1. Ir(111) slab with a p(2×2) array of O adatoms in threefold fcc positions (¼ monolayer), Cl atom (bonded to Zr, and to Ir of the surface; one of 2 alike) of intact adsorbed ZrCl4, coverage 0.98 × 10¹⁴ cm⁻²: r2SCAN ΔSCF on r2SCAN+rVV10 geometries (remark: not checked against measurements) Cl 2p3/2 binding energy shift relative to Cl bonded to Zr in gas-phase ZrCl₄ (work function of the adsorbate-free surface added) -2.07 eV, initial-state contribution to the Cl 2p3/2 core-level shift relative to Cl bonded to Zr in gas-phase ZrCl₄, with the work function of the adsorbate-free surface added 0.48 eV, final-state relaxation contribution to the Cl 2p3/2 chemical shift from chlorine bonded to zirconium in the free ZrCl₄ molecule, vacuum-referenced by adding the adsorbate-free surface's work function -2.55 eV
2. Rh(111) (clean surface), Cl atom (in Cl3Si; bonded to Si) of reacted SiCl4 (split into Cl3Si (on Rh) and Cl (on Rh)), coverage 1.01 × 10¹⁴ cm⁻²: r2SCAN ΔSCF on r2SCAN+rVV10 geometries (remark: not checked against measurements; other products may be lower) Cl 2p3/2 binding energy shift relative to Cl bonded to Si in gas-phase SiCl₄ (work function of the adsorbate-free surface added) -2.44 eV, initial-state contribution to the Cl 2p3/2 core-level shift relative to Cl bonded to Si in gas-phase SiCl₄, with the work function of the adsorbate-free surface added -0.22 eV, final-state relaxation contribution to the Cl 2p3/2 chemical shift from chlorine bonded to silicon in the free SiCl₄ molecule, vacuum-referenced by adding the adsorbate-free surface's work function -2.22 eV